First-principles data

## Cs2KCuF6 (Fm-3m), -2.4% biaxial strain in the (111) plane
WC results
calculated band gap: 1.0 eV

## W3Ir (Pm-3n, #223)
DFT (PBEsol) results
Poisson's ratio (Hill average): 0.315
longitudinal speed of sound in a polycrystal: 5.140 km/s
transverse speed of sound in a polycrystal: 2.670 km/s
elastic Debye temperature: 357.9 K